When an ordered monolayer of the phosphonic acid C10H6F17O3P (R-PO(OH)2 → RPO3* + H2, R = 1H,1H,2H,2H-perfluorodecyl) on unmodified copper (111) (coverage 3.04 molecules nm⁻², 1 per surface cell) is calculated with rev-vdW-DF2 (remark: this kind of calculation missed its lab check; such tilts were far too large), the tilt of the tails from the surface normal is 42 degrees.